With HSE06 ΔSCF on r²SCAN+rVV10 geometries, we obtain for a surface In atom (bonded to 5 O, and to Cl of the adsorbate; 1.3 Å below the adsorbate-free surface's top heavy atom) beside reacted SiMe3Cl (split into C3H9FSi (with F from the slab, with no bond to the surface) and Cl (on In)) on fluorinated bixbyite In2O3(111), with 3.4 bridging F per nm² (coverage 0.56 per nm²) (remark: its lab check passed, but had no case like this; other products may be lower) an In 3d5/2 core-level shift with respect to the substrate line of 0.26 eV.